Computed values

formula & symmetry & system & functional & shortest Ga–P distance around Ga (×4) [Å] & Ga–P bond-stretching force constant (4 nearest P neighbours) [eV/Å²] \\
\hline
zinc-blende InP & F4̄3m & Ga(In), neutral charge state & HSE06 hybrid DFT & 2.42 & 4.7 \\